DFT results

transition-state theory on rev-vdW-DF2//r2SCAN+rVV10 run on clean W(110), reaction [C2H3O2]* + Zr(NMe2)4 → NMe2* + [C2H3O2]Zr(NMe2)3* (Zr(NMe2)4 = tetrakis(dimethylamido)zirconium) at a full inhibitor layer of acetic acid (bound by AcOH → C2H3O2* + ½ H2; 7.4 per nm²), less one molecule per cell,, 1.48 nm² surface unit cell, gas-phase pressure of 10 Pa (remark: not checked against measurements; from a constrained structure, not a true saddle; with estimated vibrations) finished: lg(k/s⁻¹) for the reaction starting from the adsorbed state, 250 °C = -41.5
transition-state theory on HSE06-D3(BJ)//r2SCAN+rVV10 run on amorphous Si3N4 with 4.3 NH2 and 4.3 NH per nm², reaction N-H* + Ru(tmm)(CO)3 → N-Ru(CO)3(tmm·H)* (Ru(tmm)(CO)3 = tricarbonyl(trimethylenemethane)ruthenium) at a full inhibitor layer of butanoic acid (bound by nPrCOOH + NH2* → C4H7O2* + NH3; 4.3 per nm²), 1.16 nm² cell, gas at 10 Pa (remark: not checked against measurements; from a constrained structure, not a true saddle; its edge-sharing tetrahedra may be unusually reactive; one patch of a glass that a learned potential made; the slab has a lower form; the true top may be higher; with estimated vibrations) finished: lg(k/s⁻¹) for the reaction starting from the adsorbed state, 250 °C = -13.0
transition-state theory on ωB97M-V//r2SCAN+rVV10 run on amorphous SiO2 with 4.1 OH per nm², reaction Mo(CO)6 → Mo(CO)5* + CO at a full inhibitor layer of CF3COOH (bound by CF3COOH + OH* → C2O2F3* + H2O; 3.4 per nm²), 1.45 nm² cell, gas at 10 Pa (remark: not checked against measurements; an unconfirmed saddle; one patch of a glass that a learned potential made; the slab has a lower form; with estimated vibrations) finished: lg(k/s⁻¹) for the reaction starting from the adsorbed state, 250 °C = -2.3
transition-state theory on rev-vdW-DF2//r2SCAN+rVV10 run on amorphous Al2O3 film surface with an areal OH density of 7.2/nm², reaction O-[C3H9Si]* + MoO2Cl2 → O-MoOCl2(O[C3H9Si])* at a full inhibitor layer of (dimethylamino)trimethylsilane (bound by SiMe3(NMe2) + H* → SiC3H9* + C2H7N; 2.7 per nm²), 1.11 nm² surface unit cell, gas-phase pressure of 10 Pa (remark: not checked against measurements; one patch of a glass that a learned potential made; the slab has a lower form; with estimated vibrations) finished: lg(k/s⁻¹) for the reaction starting from the adsorbed state, 400 °C = 2.8
transition-state theory on ωB97M-V//r2SCAN+rVV10 run on amorphous HfO2 film surface with an areal OH density of 6.7/nm², reaction O-[C3H9Si]* + Hf(NMe2)4 → O-Hf(NMe2)3* + [C3H9Si]NMe2 (Hf(NMe2)4 = tetrakis(dimethylamido)hafnium) at a full inhibitor layer of (dimethylamino)trimethylsilane (bound by SiMe3(NMe2) + H* → SiC3H9* + C2H7N; 2.5 per nm²), less one molecule per cell,, 1.19 nm² surface unit cell, gas-phase pressure of 10 Pa (remark: not checked against measurements; from a constrained structure, not a true saddle; one patch of a glass that a learned potential made; other bonds change too; with estimated vibrations) finished: lg(k/s⁻¹) for the reaction starting from the adsorbed state, 250 °C = -8.0
transition-state theory on optB88-vdW//r2SCAN+rVV10 run on clean Cu(111), reaction HfCp(NMe2)3 → Hf(C5H5)(NMe2)2* + NMe2* (HfCp(NMe2)3 = (cyclopentadienyl)tris(dimethylamido)hafnium) at a full inhibitor layer of 1,3-dimethylimidazol-2-ylidene (bound by IMe → C5H7N2* + ½ H2; 3.4 per nm²), 1.48 nm² surface unit cell, gas-phase pressure of 10 Pa (remark: not checked against measurements; a surface atom is drawn up, over an unknown barrier; from a constrained structure, not a true saddle; with estimated vibrations) finished: lg(k/s⁻¹) for the reaction starting from the adsorbed state, 250 °C = -20.3
transition-state theory on rev-vdW-DF2//r2SCAN+rVV10 run on TiN(100) (clean surface), reaction MoF6 → MoF6* (between the inhibitors) at a full inhibitor layer of butylphosphonic acid (bound by BuPO3H2 → PC4H10O3* + ½ H2; 5.6 per nm²), less one molecule per cell,, 1.78 nm² surface unit cell, gas-phase pressure of 10 Pa (remark: not checked against measurements; from a constrained structure, not a true saddle; the adsorbed precursor is ionized, so this holds only at about one per cell; the top may be a constrained point on the way into the layer; with estimated vibrations) finished: lg(k/s⁻¹) for the reaction starting from the adsorbed state, 400 °C = 8.4
transition-state theory on rev-vdW-DF2//r2SCAN+rVV10 run on amorphous MoO3 with 4.1 OH/nm² (model of the native oxide on Mo), reaction Hf(NMe2)4 → Hf(NMe2)3* + NMe2* (Hf(NMe2)4 = tetrakis(dimethylamido)hafnium) at a full inhibitor layer of (dimethylamino)trimethylsilane (bound by SiMe3(NMe2) + H* → SiC3H9* + C2H7N; 2.7 per nm²), 1.46 nm² surface unit cell, gas-phase pressure of 10 Pa (remark: not checked against measurements; a surface atom is drawn up, over an unknown barrier; from a constrained structure, not a true saddle; one patch of a glass that a learned potential made; with estimated vibrations) finished: lg(k/s⁻¹) for the reaction starting from the adsorbed state, 250 °C = 1.1